Simulation summary

PBE run on WTiCP(112̄0) surface [R3m], film 6.3 angstroms in thickness finished: density of states within about 0.2 eV of the Fermi level = 0.698 states/eV per atom
PBEsol run on Pd [Fm-3m], (110) surface, 12.5 Å film finished: density of states within about 0.2 eV of the Fermi level = 2.340 states/eV per atom
PBE run on LiCuSn2 [P-3m1], (11-20) surface, 6.4 Å film finished: density of states within about 0.2 eV of the Fermi level = 0.433 states/eV per atom
PBE run on NiCoGeSi(100) surface [P2₁], film 9.2 angstroms in thickness finished: density of states within about 0.2 eV of the Fermi level = 0.628 states/eV per atom
PBE run on rammelsbergite (NiAs₂), (100) facet, film 11.8 angstroms in thickness finished: density of states within about 0.2 eV of the Fermi level = 0.334 states/eV per atom
PBE run on ZrHfN [Pmn2₁] finished: density of states within about 0.2 eV of the Fermi level = 0.455 states/eV per atom
PBE+D3(BJ) run on PdTiMoS6 [Cm], sheet, 2 layers finished: density of states within about 0.2 eV of the Fermi level = 0.225 states/eV per atom
r²SCAN run on fluorite-type LuH₂(110) surface, film 7.0 angstroms in thickness finished: density of states within about 0.2 eV of the Fermi level = 0.233 states/eV per atom
PBE+D3(BJ) run on ordered GaTe₀.₅Se₀.₅ [Cm] finished: density of states within about 0.2 eV of the Fermi level = 0.016 states/eV per atom
rev-vdW-DF2 run on W₂Ta, (001)-oriented film, ~14 Å thick ({110} of the parent cubic lattice), outermost W replaced by Nb finished: density of states within about 0.2 eV of the Fermi level = 0.742 states/eV per atom
r²SCAN run on NiCoFe₂ [Cmcm] finished: density of states within about 0.2 eV of the Fermi level = 0.553 states/eV per atom, spin polarisation near the Fermi level = -53.89 %, largest spin moment on one atom = 2.980 μB
rev-vdW-DF2 run on Al₃Ni₂Co [P3̄m1] finished: density of states within about 0.2 eV of the Fermi level = 0.636 states/eV per atom
LDA run on InAgYNa, (110)-oriented film, roughly 8 Å in thickness, outermost In sites occupied by Tl finished: density of states within about 0.2 eV of the Fermi level = 0.827 states/eV per atom
LDA run on MoReS4 [C2/m], sheet, 1 layer finished: density of states within about 0.2 eV of the Fermi level = 0.565 states/eV per atom
PBE run on Ni2GeSi [P21/m], (010) surface, 8.4 Å film finished: density of states within about 0.2 eV of the Fermi level = 0.449 states/eV per atom
r²SCAN run on D022 Ni₃V(100) surface [I4/mmm], film 7.0 angstroms in thickness finished: density of states within about 0.2 eV of the Fermi level = 1.158 states/eV per atom
PBE+D3(BJ) run on TiHfSe₂Te₂ [P2/m], isolated sheet, 2 ML (remark: doubtful: the k-mesh, or the interpolation on it, may be too coarse) finished: density of states within about 0.2 eV of the Fermi level = 0.272 states/eV per atom
PBEsol run on LaB6 [Pm-3m], (110) surface, 5.8 Å film finished: density of states within about 0.2 eV of the Fermi level = 0.462 states/eV per atom
LDA run on O3-MoLiO₂ finished: density of states within about 0.2 eV of the Fermi level = 0.241 states/eV per atom, mean Fermi velocity = 6.649 10⁵ m/s
PBE run on rock-salt ZrN(001) surface, film 9.1 angstroms in thickness finished: density of states within about 0.2 eV of the Fermi level = 0.437 states/eV per atom
PBE run on PtTe₂(112̄0) surface [P3̄m1], film 8.1 angstroms in thickness finished: density of states within about 0.2 eV of the Fermi level = 0.678 states/eV per atom
r²SCAN run on Ga₂InAu₂, (0001)-oriented film, approximately 13 Å thick, indexed in the unit cell of the ordered structure finished: density of states within about 0.2 eV of the Fermi level = 0.327 states/eV per atom
PBEsol run on RhLaSi₃(100) surface [I4mm], film 4.2 angstroms in thickness finished: density of states within about 0.2 eV of the Fermi level = 0.656 states/eV per atom
PBEsol run on VTaC2 [P4/mmm], (110) surface, 6.5 Å film finished: density of states within about 0.2 eV of the Fermi level = 0.646 states/eV per atom
PBE run on Ba2AlAs, (010) film, about 8 Å thick (on the ordered crystal's own axes) finished: density of states within about 0.2 eV of the Fermi level = 1.013 states/eV per atom
r²SCAN run on Ti4C3N [R-3m] finished: density of states within about 0.2 eV of the Fermi level = 0.195 states/eV per atom
AM05 run on B2 AlNi(110) surface [Pm3̄m], film 12.1 angstroms in thickness finished: density of states within about 0.2 eV of the Fermi level = 0.476 states/eV per atom
LDA run on B11 CuTi finished: density of states within about 0.2 eV of the Fermi level = 0.578 states/eV per atom, mean Fermi velocity = 4.149 10⁵ m/s
rev-vdW-DF2 run on ordered Hf₀.₅Ti₁.₅N [Amm2] finished: density of states within about 0.2 eV of the Fermi level = 0.486 states/eV per atom
PBE run on Mo₂C(001) surface [Pbcn], film 10.4 angstroms in thickness finished: density of states within about 0.2 eV of the Fermi level = 0.724 states/eV per atom
LDA run on PtVSi(110) surface [F4̄3m], film 8.1 angstroms in thickness finished: density of states within about 0.2 eV of the Fermi level = 0.946 states/eV per atom, spin polarisation near the Fermi level = 20.75 %, largest spin moment on one atom = 1.640 μB
r²SCAN run on ordered PdSi₀.₅Ge₀.₅ [Pmc2₁] finished: density of states within about 0.2 eV of the Fermi level = 0.231 states/eV per atom